DFT results

According to r2SCAN+rVV10, Li2GeSe3 (space group P21/c) has an E$_{f}$ of -0.86 eV/atom.